DFT results

amorphous InGaZnO4 quenched at 270 K/ps, O atom (bonded to 2 In, 1 Ga and 1 Zn; 3.55 Å from the defect) at interstitial H (charge +1; as a hydroxyl; nearest metals Zn at 2.5 Å, Zn at 2.5 Å, In at 2.7 Å, Ga at 3.0 Å and Ga at 3.0 Å) / HSE06 on r²SCAN geometries (remark: such values missed their lab check; a learned potential made the glass) / oxygen-17 quadrupolar coupling C_Q: 5.82 MHz
a-SiO2 with a surface OH coverage of 4.1 per nm², reaction [C5H13O2Si]* + Ru(dmbd)(CO)3 → [C5H13O2Si]Ru(dmbd)(CO)2* + CO (Ru(dmbd)(CO)3 = tricarbonyl(2,3-dimethylbutadiene)ruthenium) at a full inhibitor layer of trimethoxy(propyl)silane (bound by Si(nPr)(OMe)3 + H* → SiC5H13O2* + CH4O; 2.8 per nm²), supercell area of 1.45 nm² / r²SCAN+rVV10 (remark: one patch of a glass that a learned potential made; the slab has a lower form) / partial charge of the reacting O atom at the transition state from Bader analysis: -1.41 e / partial charge of the reacting Ru atom at the transition state from Bader analysis: 0.85 e / partial charge of the reacting C atom at the transition state from Bader analysis: 1.14 e